## NaRb2NF6 (Fm-3m, No. 225)
r2SCAN+D3(BJ) results
theoretical band gap: 3.2 eV

## Co2B (I4/mcm), +1.2% biaxial strain in the (001) plane
HSE06 results
theoretical band gap: 0.0 eV
experiment: unstrained Co2B (I4/mcm): band gap 0 eV (a metal, no gap)

## HfTiTa2Si8 (P2)
optB86b-vdW results
theoretical band gap: 0.0 eV

## SnZnAg2S3Te (Cm, No. 8)
HSE06 results
theoretical band gap: 1.0 eV

## PtAu2AgIn2 (R3m)
HSEsol results
theoretical band gap: 0.0 eV

## CuW2Ta (Fm-3m, No. 225)
HSE06 results
theoretical band gap: 0.0 eV

## ordered Sn0.5Si0.5O2 (P312, No. 149), ordered P312 structure with 88% unlike-atom pairs
vdW-DF results
theoretical band gap: 3.4 eV

## Ca3MgZn2N2P2 (Pm)
DD-r2SCANH results
theoretical band gap: 1.7 eV